Simulation summary

Mo6 Nb1 Ta1 [P4/mmm, no. 123], W_Nb, substitution level 1/4 by r²SCAN -> substitution energy 0.26 eV
Co1 Pt5, film with its surfaces parallel to the (110) planes, ≈8-Å-thick layer, film plane {100} in the underlying cubic frame, outermost Co exchanged for Fe by HSE -> magnetic moment 0.70 μB/atom
Cu4Al [P213] by BEEF-vdW -> density of states within about 0.4 eV of the Fermi energy 0.273 states/eV per atom
Al3 Nb2 Rh1 [P6₃/mmc, no. 194] by HSE (remark: doubtful: the average over energy may be far from the value at the Fermi level itself, and can even change the other way) -> density of states within about 0.4 eV of the Fermi energy 0.453 states/eV per atom
Mo13 W2 [P-1, no. 2] by OFR2 -> density of states within about 0.4 eV of the Fermi energy 0.624 states/eV per atom
Al1 Ba1 Ga3, film with its surfaces parallel to the (100) planes, approx. thickness 11 Å, Mg instead of the outermost Al by r²SCAN (remark: doubtful) -> density of states within about 0.2 eV of the Fermi energy 0.453 states/eV per atom
Al2 As3 B1 [Imm2, no. 44], P_As (next to 2 Al and 2 B), substitution level 1/27 by r²SCAN -> unit-cell parameter a 3.761 angstrom, unit-cell parameter b 11.41 angstrom, cell length c 5.457 angstrom, average distance from the impurity site to the 4 nearest atoms 2.261 angstrom, lattice volume change on a per-atom basis -0.475 %
Co1 O6 Ru1 Sr3 [R-3c, no. 167], Ta_Ru, substitution level 1/4 by SCAN+rVV10 (remark: doubtful: it includes the strain energy of another functional's geometry) -> substitution energy -6.11 eV